First-principles data

compound & symmetry & case & observed & functional & remark & result \\
\hline
AlIn3O4F4 & P3m1 & - & - & r2SCAN & - & harmonic mean of the directional hole effective masses 3.964 m0; shear modulus (VRH average) 36.61 GPa; isotropic Young's modulus in the Voigt–Reuss–Hill (VRH) scheme 100.0 GPa; largest normal-mode wavenumber at the simulation cell's Brillouin-zone center 693.4 cm⁻¹; Poisson's ratio from the Hill-averaged bulk and shear moduli 0.366; polycrystalline P-wave velocity 5.913 km/s \\
ScSn & Cmcm & - & - & LDA & without LO-TO splitting & highest phonon wavenumber at q = 0 (without LO–TO splitting) 236 cm⁻¹ \\
orthorhombic Cd1 Sn1 Zn1 Zr1 & Pmmm & - & - & PBEsol & - & mean density of states in a window of roughly ±0.2 eV centred on E$_F$ 0.349 states/eV per atom; mean carrier speed at the Fermi energy 6.704 10⁵ m/s; shear modulus (VRH average) 51.46 GPa; isotropic Young's modulus in the Voigt–Reuss–Hill (VRH) scheme 131.4 GPa; Drude plasma energy ħω_p averaged over directions 5.300 eV; orientation-averaged ρλ product 15.28 10⁻¹⁶ Ω m² \\
orthorhombic Mo2 Si3 Ti1 & Amm2 & -1.5% axial strain in the [010] direction & - & MACE-MPA-0 (machine-learned potential) & - & strain-induced change in total energy 3.998 meV atom⁻¹; axial stress under uniaxial loading (tensile positive) -6.034 GPa \\
monoclinic ordered Ta$_{0.5}$Nb$_{0.5}$W & Pm & - & - & optB86b-vdW & - & mean density of states in a window of roughly ±0.2 eV centred on E$_F$ 0.706 states/eV per atom; mean carrier speed at the Fermi energy 5.842 10⁵ m/s \\
aluminium antimonide & - & +2.25% shear, axes [110] and [001] & unstrained AlSb (zincblende, F-43m): band gap = 1.63 eV & GW (G₀W₀@r²SCAN) & - & computed band gap E$_g$ 1.80 eV \\
orthorhombic Co2 Si2 Ti1 Zr1 & Imma & - & - & LDA (VWN) & - & mean density of states in a window of roughly ±0.4 eV centred on E$_F$ 0.765 states/eV per atom \\
tetragonal Br1 Cl3 Li2 Na2 & P4/mmm & - & - & r2SCAN & - & cell volume per atom 20.7 Å³ per atom \\
SrLa2Ag & P4mm & - & - & PET-OMat-S (machine-learned potential) & - & lowest zone-center optical phonon frequency (negative if imaginary) 54.88 cm⁻¹ \\
L11 PdAg & R-3m & - & - & HSE06 & - & cell volume per atom 16.4 Å³ per atom \\
cubic magnesium hexafluorostannate & Fm$\bar{3}$m & - & - & HSE06 & - & computed band gap E$_g$ 7.56 eV \\
orthorhombic Cr1 Nb5 & Cmmm & pressure: 10 GPa & - & r²SCAN+rVV10 & - & mean density of states in a window of roughly ±0.2 eV centred on E$_F$ 1.146 states/eV per atom \\
PbCdSnS3 & P3m1 & +1.5% biaxial strain in the (0001) plane, other dimensions held & - & HISS & without LO-TO splitting & highest phonon wavenumber at q = 0 (without LO–TO splitting) 251 cm⁻¹ \\
rhombohedral In1 S2 Sc1 & R$\bar{3}$m & - & - & MACE-MPA-0 (machine-learned potential) & - & elastic constant C$_{44}$ 17.14 GPa; Poisson's ratio from the Hill-averaged bulk and shear moduli 0.252; polycrystalline P-wave velocity 4.121 km/s; polycrystalline transverse sound velocity 2.373 km/s; Debye temperature from elastic wave velocities 275.7 K \\
tetragonal Pd1 Pt2 Sn1 & P4/mmm & - & - & PBEsol & - & bulk modulus 214 GPa \\
tetragonal Cd1 Li1 P1 Te4 & I$\bar{4}$ & -2.4% axial strain along [110] at fixed cross-section & - & PET-OMat-S (machine-learned potential) & without LO-TO splitting & highest phonon wavenumber at q = 0 (without LO–TO splitting) 344 cm⁻¹ \\